Within r2SCAN on r2SCAN+rVV10 geometries, a free-standing (001) film of 6 cation layers cut from tetragonal (P42/nmc) ZrO2 (indexed on a 3.6 × 3.6 × 5.2 Å cell, with 1 NH3 taken up on each face per 26 Å² cell) (remark: not checked against measurements; the film left that phase as it relaxed, and what it became depends on the search) is found to have a surface excess energy per unit area relative to the parent crystal and gaseous NH3 at 0 K, averaged over both sides of 0.587 J/m2 and an E_form from bulk monoclinic P21/c and free molecular NH3 at 0 K of 237.6 meV per cation.
Within LDA on r2SCAN+rVV10 geometries, a slab model of the orthorhombic Pca21 Hf0.5Zr0.5O2 (011) surface (free-standing, 8 cation layers) (P ∥ c, alt. Hf/Zr planes, O swapped for NH on both sides, 1 per side per 37 Å²) (remark: not checked against measurements; includes the effect of the field from its faces' net charge; it may have no barrier to the lower form; only metastable) is found to have a surface excess energy per unit area, averaged over the top and bottom surfaces and referenced to the crystal and free NH3 and H2O at 0 K of 2.288 J/m2 and a total energy referenced to the monoclinic (P21/c) bulk crystal and isolated NH3 and H2O at T = 0 K of 712.5 meV per cation.
Within LDA on r2SCAN+rVV10 geometries, free-standing wz-ZnO(0001) (bulk space group P6_3mc, thickness of 6 cation layers) (NH2⁻/H⁺ adsorbed on the positive/negative polar surface, 4 of each per 2×2 supercell of area 36 Å²) (remark: not checked against measurements; includes the effect of the field from its faces' net charge) is found to have a surface excess energy per unit area relative to the parent crystal and gaseous NH3 at 0 K, averaged over both sides of 0.744 J/m2 and a formation energy from bulk wurtzite (P63mc) and free NH3 molecules at 0 K of 140.0 meV per cation.
a free-standing (011) film of 5 cation layers cut from polar orthorhombic (Pmn21) HfO2 (indexed on a 3.4 × 5.1 × 3.8 Å cell, at -1.5% biaxial strain, bare, faces named by its polarization as cut) was studied in r2SCAN+rVV10 (remark: not checked against measurements; the film left that phase as it relaxed, and what it became depends on the search), where its (E_slab − N·E_bulk)/(2A), with E_bulk at the same strain as the slab equals 1.177 J/m2, its formation energy from unstrained monoclinic (P21/c) bulk equals 438.5 meV per cation and its vacuum level on the side the polarization points toward minus that on the opposite side equals 0.00 eV.